DFT results

Q: What does r2SCAN meta-GGA give for a neutral In vacancy defect in In$_{2}$Ca (P6$_{3}$/mmc, no. 194) (In-rich conditions)?
A: The energy of formation is 1.72 eV.

Q: What does DD-RSH-CAM give for a Mg atom occupying a Na lattice site in KNa$_{2}$O$_{2}$H (I4mm, no. 107)?
A: The trap level E$_{t}$ − E$_{v}$ (1+/0) is 6.09 eV, the trap depth E$_{c}$ − E$_{t}$ (1+/0) is 0.04 eV, the trap level E$_{t}$ − E$_{v}$ (0/1-) is 6.13 eV and the trap depth E$_{c}$ − E$_{t}$ (0/1-) is 0.00 eV.

Task: estimate the r2SCAN meta-GGA result for the (010) surface of Co2B (Fddd) (ending in Co over Co2B2).
Answer: on-site magnetic moment μ of the outermost Co atoms 1.87 μB

Q: What does r2SCAN+rVV10 give for dipotassium trisulfide(010) (Cmc2$_{1}$, no. 36) (outermost layer K, subsurface K and 2 S)?
A: The change in distance of the outermost K atoms from the slab midplane on relaxation is -0.19 angstrom.

Task: estimate the HSE06 hybrid DFT result for a defect pair of an Al atom occupying a Hf lattice site and a La atom occupying a Zr lattice site in hafnium zirconate (Pc, no. 7) (ordered alloy) (remark: Al_Hf–La_Zr(0) can rearrange into a lower defect; the host may rearrange around Al_Hf–La_Zr(0); Al_Hf–La_Zr can rearrange into a lower defect).
Answer: total magnetic moment in charge state 0 0 μB

Task: estimate the r2SCAN meta-GGA result for TiGdO$_{3}$(001) (Pnma, no. 62) (outermost layer 2 O, subsurface O).
Answer: change in distance of the outermost O atoms from the slab midplane on relaxation -0.19 angstrom

Q: What does r2SCAN meta-GGA give for L10 iron palladium(100) (outermost layer a half layer of Fe, subsurface Pd)?
A: The change in distance of the outermost Fe atoms from the slab midplane on relaxation is -0.24 angstrom.

Q: What does r2SCAN meta-GGA give for strontium copper borate(101) (I4/mcm, no. 140) (outermost layer O, subsurface Cu, from the bulk band edges)?
A: The valence band maximum below the vacuum level is 5.13 eV.

Q: What does r2SCAN+rVV10 give for the (0001) surface of rucklidgeite (Bi$_{2}$PbTe$_{4}$) (R$\bar{3}$m, no. 166) (outermost layer Te, subsurface Bi, from the bulk band edges)?
A: The valence band maximum below the vacuum level is 5.13 eV.

Task: estimate the r2SCAN meta-GGA result for Sn$_{2}$Ni$_{2}$Mg(001) (Pmmn, no. 59) (outermost layer MgSn, subsurface Ni).
Answer: work function Φ 3.78 eV

Q: What does HSE06 hybrid DFT give for a Te antisite on the Zn site in ZnCdTe$_{2}$ (R3m, no. 160) (remark: further charges may be stable)?
A: The trap level E$_{t}$ − E$_{v}$ (2+/1+) is 0.02 eV, the trap depth E$_{c}$ − E$_{t}$ (2+/1+) is 1.67 eV, the trap level E$_{t}$ − E$_{v}$ (1+/0) is 0.33 eV, the trap depth E$_{c}$ − E$_{t}$ (1+/0) is 1.36 eV, the trap level E$_{t}$ − E$_{v}$ (0/2-) is 1.28 eV and the trap depth E$_{c}$ − E$_{t}$ (0/2-) is 0.41 eV.

Q: What does HSE06 hybrid DFT give for Sr$_{3}$Se$_{2}$S(10$\bar{1}$2) (P$\bar{3}$m1, no. 164) (outermost layer Sr$_{3}$Se$_{2}$S, subsurface Sr$_{3}$Se$_{2}$S, from the bulk band edges)?
A: The electron affinity is 1.92 eV.